Simulation summary

- interstitial N atom in the vicinity of the a-HfO₂/a-InGaZn₄O₇ interface, 0.6 Å into the amorphous HfO2 from interface 2, bonded to 3 O at charge +5, bonded to 1 Hf + 1 In + 1 O + 1 Zn at charge -1: HSE06 hybrid DFT (remark: one site in one model; a metastable level; includes a wider rearrangement of the stack; the defect moves or rebonds away from this site; not converged with the cell's size; this method missed its lab check) transition level above valence band of amorphous InGaZn4O7 (0/-1) 2.44 eV, transition level below conduction band of amorphous InGaZn4O7 (0/-1) 0.03 eV, transition level above valence band of amorphous HfO2 (0/-1) 2.44 eV, transition level below conduction band of amorphous HfO2 (0/-1) 3.11 eV